DFT results

Crystal; Space group; Method; Density [g/cm³]; Energy above competing phases [meV/atom]; Cohesive energy [eV/atom]
Cu6HfWTe4Se4; F-43m, #216; r2SCAN meta-GGA; 6.63; 46; 3.97
CaPd3O4; Pm-3n, #223; r2SCAN meta-GGA; 7.35; -103; 4.56